Simulation summary

We ran RPBE on the (010) surface of TaRe$_{2}$B (Cmcm) and found that its adsorption energy of intact N$_{2}$ (RPBE) is -1.00 eV.
We ran HSE on AgBiW$_{2}$O$_{8}$ (C2/m) and found that its volume per atom is 13.7 Å3/atom.